| Formula | Case | Functional | Remark | Result |
|---|---|---|---|---|
| hydroxylated α-cristobalite SiO2(101) (single silanols, 4.9 OH/nm²) | band of the antisymmetric Hf-Cl stretch of Cl bonded to Hf (one mode per cell) at the reacting site before the step O-HfCl3* + H2S → O-HfCl2(SH)* + HCl (earlier: HfCl4 binds at O-H and loses Cl as HCl), A_cell = 1.6 nm² | DFT (PBEsol) | not checked against measurements; less sure, as it couples to atoms that were held | infrared intensity per cell for polarization perpendicular to the surface 5.2 km/mol |
| otherwise H-covered Si(110) | band of the twist of SiH2 bonded to Ge and Si (mixed with the rock of SiH3 bonded to Si; one mode per cell) at the reacting site after the step Si2H6(g) → Si2H5* + H* (at two bonded surface atoms (bare Ge and bare Ge)), 1.3 nm² cell | DFT (PBEsol) | not checked against measurements; the product may have lower forms; rough, from few k-points | I_IR per cell (in-plane, x + y) 5.0 km/mol |